DFT results

Q: What does CAM-B3LYP give for ZnHg4SSeTe3 (Cm)?
A: The computed band gap Eg is 2.22 eV.